First-principles data

compound & symmetry & system & theory & remark & formation energy [eV] \\
\hline
LaSc3O6 & #146 & v(La)^0, 40-atom supercell, referenced to the pure elements & r2SCAN+D3(BJ) & doubtful: it includes the strain energy of another functional's geometry & 13.36 \\